Simulation summary

When the band of the bend of OH bonded to Si (mixed with the Si-O stretch of OH bonded to Si; motion of the slab's own bonds; the lower in wavenumber of 2 such; one mode per cell) at the reacting site before the step O-MoCl4* + BEt3 → O-MoEtCl3* + BEt2Cl (earlier: MoCl5 binds at O-H and loses Cl as HCl) on SiO2(101) (α-cristobalite, 4.9 single silanols/nm²) (A_cell = 1.6 nm²) is calculated with PBEsol (remark: not checked against measurements), the IR intensity per cell with the field normal to the surface is 2.6 km/mol.